Y3Au3Sb4 (space group I-43d), at 300 K by DFT (r2SCAN) → cubic forces at classical thermal displacements percent of harmonic 20, four phonon percent of heat carrying phonons scattering 5, tunnelling percent of conductivity 10
Ca$_{5}$Ge$_{3}$ (space group No. 140) by HSE06 with spin–orbit coupling → undoped carriers of each sign (300 K) 9.5e+19 per cm³, undoped carriers of each sign (600 K) 1.7e+20 per cm³, undoped carriers of each sign (900 K) 2.7e+20 per cm³